Benchmark for VO2(A) (P4/ncc)

Formation energy. Calculations give -2.45 eV/atom with r2SCAN+U. Measurements give -717.56 kJ/mol, or -2.479 eV/atom (formation enthalpy, A (low-temperature), 298 K).